Computed values

crystal  symmetry  system  theory  remark  result
Mg6TiO8  No. 225  Sb-for-Mg substitution, site fraction 1/24  GGA-PBEsol  -  largest atomic spin magnetic moment 0.201 μ_B
Hg2Zn3S4Se  No. 119  (100) surface, film thickness 3.9 Å  LDA  -  EA 3.8 eV
TiNiAl5  No. 160  Ta-for-Ti substitution, site fraction 1/4  MACE-MPA-0 (machine-learned potential)  -  substitution energy 0.2 eV
MgLaCoAl2  No. 123  neutral Al vacancy, 30-atom supercell, referenced to the pure elements  SOGGA  -  defect formation enthalpy ΔH_f 2.9 eV
Fe3PtNi4  No. 47  neutral Ni vacancy, 32-atom supercell, referenced to the pure elements  r²SCAN  -  defect formation enthalpy ΔH_f 1.7 eV
AgCu2  No. 139  neutral Ag-on-Cu antisite defect, supercell of 27 atoms  r2SCAN+D4  -  DOS near E_F (about ±0.4 eV) 0.270 states/eV per atom
TiMoSeTe3  No. 2  neutral interstitial Cu atom, 24-atom supercell, referenced to the pure elements  r²SCAN  doubtful: it includes the strain energy of another functional's geometry  defect formation enthalpy ΔH_f 0.2 eV
VSn3S6Se2  No. 10  Pb-for-Sn substitution (site 2 of 3), site fraction 1/6  r2SCAN+D3(BJ)  -  cell length a 6.427 Å; cell length b 3.594 Å; lattice parameter c 11.96 Å; average distance from the dopant site to its 6 nearest neighbors 2.742 Å; volumetric strain based on volume per atom 0.988 %
ordered Mg0.5Hg0.5Te  No. 122  (110) surface, film thickness 13.7 Å  r2SCAN+D3(BJ)  -  ionisation energy 5.6 eV
ordered GaP0.125As0.875  No. 25  neutral As-on-Ga antisite defect (site 5 of 5), supercell of 32 atoms  HLE17  -  calculated HOMO-LUMO energy gap ΔE_HL 0.000 eV
SrSnF6  No. 149  neutral F vacancy, 24-atom supercell, referenced to the pure elements  r²SCAN  -  defect formation enthalpy ΔH_f 5.1 eV
Al2GeTe  No. 122  -  PET-OMat-S (machine-learned potential)  without LO-TO splitting  ω_max(Γ) 372 cm^-1
Ba5Cr5O14  No. 164  Mo-for-Cr substitution (site 3 of 3), site fraction 1/5  HSE  not the ground state; doubtful  largest atomic spin magnetic moment 2.856 μ_B
Au6Ag2Zn3  C2/m  (001) surface, 10.3 Å film  r²SCAN  -  calculated band gap 0.0 eV
In5GaAs5Sb  No. 8  S-for-As substitution (site 1 of 5), site fraction 1/15  GGA-PBEsol  doubtful  substitution energy -0.3 eV
TiNbAlC  P-3m1  W substituting for Ti, 1 in 8  GGA-PBEsol  -  DOS near E_F (about ±0.4 eV) 0.358 states/eV per atom
Sc10As3Se3  No. 189  neutral Se vacancy, supercell of 32 atoms  LDA  -  DOS near E_F (about ±0.4 eV) 0.864 states/eV per atom
Sr2Pt4Zn3Al  No. 115  neutral Zn-on-Pt antisite defect (site 1 of 3), 40-atom supercell, referenced to the pure elements  GGA-PBEsol  -  defect formation enthalpy ΔH_f 1.2 eV
Ba3SrTa2O9  No. 164  Cs-for-Ba substitution (12-fold site), 16.7% Cs-doped  GGA-PBEsol  -  calculated max. energy gap near E_F 3.300 eV; calculated HOMO-LUMO energy gap ΔE_HL 0.000 eV
MgIrRhAl  No. 216  (110) surface, film thickness 8.5 Å  r²SCAN  -  work function Φ 4.5 eV
stannite silver zinc tin sulfide  -  -  r²SCAN  -  V/N 23 Å^3/atom
HfRh2Ga  P4/mmm  Au substituting for Rh, 1 in 16  GGA-PBEsol  -  DOS near E_F (about ±0.4 eV) 0.535 states/eV per atom
U2PN2  No. 164  (11-20) surface, film thickness 7.5 Å  GGA-PBEsol  -  surface energy 1.8 J m-2
In4GaAsSb4  No. 44  neutral Sb vacancy (site 3 of 4), supercell of 30 atoms  vdW-DF2  -  calculated HOMO-LUMO energy gap ΔE_HL 0.000 eV